{"formula": "(101) face of alpha-cristobalite SiO₂ carrying 4.9 hydroxyls per square nanometre as single silanols", "case": "C atom (in C9H24HfN3; bonded to 3 H and N; one of 3 alike) of the adsorbed product of the step O-H* + Hf(NEtMe)4 → O-Hf(NEtMe)3* + HNEtMe, coverage 0.61 per nm²", "xc": "r2SCAN on r2SCAN+rVV10 geometries", "remark": "the product may have lower forms", "ground-state partial charge on C from Bader analysis [e]": 0.36, "final-state Bader charge of C, including the core-hole charge [e]": -0.79, "ΔN_Bader of the adsorbate (core-hole state minus ground state, overestimates charge transfer)": 0.09, "spread of the C 1s initial-state shifts across like atoms (highest minus lowest) [eV]": 0.34}